compound  symmetry  method  result
IrIn4  I4/mmm  r2SCAN meta-GGA  ρ 8.82 g/cm^3; atomisation energy per atom 3.49 eV atom⁻¹; density of states at the Fermi energy 0.62 per eV per atom
KLiFe2O4  P-62c  r2SCAN meta-GGA  V/N 15 Å³/atom
Cs2FeSiO4  Pc  r2SCAN+U  V/N 17 Å³/atom
Y2Cu9Al8  R-3m  GGA-PBE  computed band gap Eg 0.0 eV
Y2ScGe2  Immm  r2SCAN meta-GGA  E_f -0.9 eV atom⁻¹
Rb2Na3TlO4  Ibam  r2SCAN meta-GGA  E_f -1.2 eV atom⁻¹
TbPd3Au4  P-42m  r2SCAN meta-GGA  V/N 17 Å³/atom
YCuPb  P63mc  GGA-PBE  ρ 8.71 g/cm^3; decomposition energy (negative if stable) 14 meV atom⁻¹; atomisation energy per atom 3.97 eV atom⁻¹; density of states at the Fermi energy 0.15 per eV per atom